Crystal  Space group  System  Method  Remark  Result
Ti2Pt3S5Se5  P3m1  -  DFT (LDA)  -  density of states within about 0.4 eV of the Fermi level 0.254 states/eV per atom
FeHgC4N4S4  I-4  -  LAK  -  density of states within about 0.4 eV of the Fermi level 0.195 states/eV per atom; spin polarisation near the Fermi level -99.84 %; largest spin moment on one atom 3.625 μB
Ag12PtNi  P-1  -  DFT-r2SCAN  -  density of states within about 0.4 eV of the Fermi level 0.413 states/eV per atom
MoV3C4  I4/mmm  -  DFT-PBEsol  -  density of states within about 0.4 eV of the Fermi level 0.561 states/eV per atom; highest zone-centre vibration of the computed cell 721.6 cm⁻¹; energy relative to the P4/mmm order -7.109 meV/atom
Li8Mn3Hf  P3m1  using the HfMn3Zn8 cell parameters  DFT-PBEsol  -  density of states within about 0.4 eV of the Fermi level 0.954 states/eV per atom; spin polarisation near the Fermi level -53.32 %; largest spin moment on one atom 3.645 μB
Lu2AsTe  P-3m1  -  DFT-HSE06  -  density of states within about 0.4 eV of the Fermi level 0.327 states/eV per atom
C10H10AgN2S8  P-1  -  DFT-r2SCAN  -  density of states within about 0.4 eV of the Fermi level 0.164 states/eV per atom
Co4SSe2Te  C222  -  DFT-r2SCAN  -  density of states within about 0.4 eV of the Fermi level 0.813 states/eV per atom
Ta2NiH12  P-1  -  MS-PBEl  -  density of states within about 0.4 eV of the Fermi level 0.166 states/eV per atom
Cu2La2O5  Pbam  under biaxial strain of +2.4% in the (001) plane, other dimensions fixed  HSE12s+SOC  -  density of states within about 0.4 eV of the Fermi level 0.189 states/eV per atom
HfTi2Te6  P-31m  P-31m order with 33% unlike pairs  DFT (LDA)  -  density of states within about 0.4 eV of the Fermi level 0.505 states/eV per atom
Co3Sr2O3S2  Pbam  -  DFT-PBEsol  not the ground state  density of states within about 0.4 eV of the Fermi level 0.856 states/eV per atom; spin polarisation near the Fermi level -39.28 %; largest spin moment on one atom 1.723 μB
SnNbHf2S8  P2/m  +1% uniaxial strain parallel to [001]  DFT-r2SCAN  -  density of states within about 0.4 eV of the Fermi level 0.263 states/eV per atom
LuBaP2O8  P-3m1  -1% (0001) biaxial strain  BEEF-vdW  -  density of states within about 0.4 eV of the Fermi level 0.802 states/eV per atom; energy relative to the unstrained cell 1.627 meV/atom; mean in-plane stress, positive in tension -1.422 GPa
TiWZr2Te8  C2/m  -4.5% (100) biaxial strain  DFT-HSE06  -  density of states within about 0.4 eV of the Fermi level 0.397 states/eV per atom
AlGaIn4N3As3  Cm  under an applied pressure of 5 GPa  optB88-vdW  -  density of states within about 0.4 eV of the Fermi level 0.162 states/eV per atom
BiLuBa2O6  P4/mmm  P4/mmm chemical order, 33% hetero-pairs  DFT-PBEsol  -  density of states within about 0.4 eV of the Fermi level 0.180 states/eV per atom; energy relative to the Fm-3m order 71.34 meV/atom
In4Rh2Mn  P4/mmm  -  vdW-DF2  -  density of states within about 0.4 eV of the Fermi level 0.537 states/eV per atom; largest spin moment on one atom 3.447 μB
Pb2Ta  Fddd  -  rMS-RPBEl  -  density of states within about 0.4 eV of the Fermi level 0.536 states/eV per atom
V2CrBaO8  P-3m1  -  BLYP  -  density of states within about 0.4 eV of the Fermi level 0.281 states/eV per atom; spin polarisation near the Fermi level 99.97 %; largest spin moment on one atom 1.576 μB
Mn5B2Ga  I4/mcm  -  DFT-r2SCAN  -  density of states within about 0.4 eV of the Fermi level 0.481 states/eV per atom; spin polarisation near the Fermi level 17.02 %; largest spin moment on one atom 2.480 μB
Tl5FeY  I4/mmm  -  AM05  -  density of states within about 0.4 eV of the Fermi level 0.583 states/eV per atom; largest spin moment on one atom 2.283 μB
WNbS2Se2  Pm  +0.8% (001) biaxial strain  DFT (LDA)  -  density of states within about 0.4 eV of the Fermi level 0.380 states/eV per atom
Al3CuLiNiY3  P-62c  +1.6% (0001) biaxial strain  DFT (LDA)  -  density of states within about 0.4 eV of the Fermi level 0.817 states/eV per atom